First-principles data

## bare monoclinic HfO2(001), surface Hf atom (bonded to 5 O, and to Cl of the adsorbate; 0.8 Å below the adsorbate-free surface's top heavy atom; one of 2 alike) beside intact adsorbed TiCl4, coverage 0.95 per nm²
HSE06 ΔSCF on r2SCAN+rVV10 geometries results
remark: its lab check passed, but had no case like this; the surface is metastable, as it has a lower form; at best metastable, as a reacted form is lower; less sure for a transition metal in a compound
core-level Hf 4f7/2 binding-energy shift (relative to the substrate's own line): -0.03 eV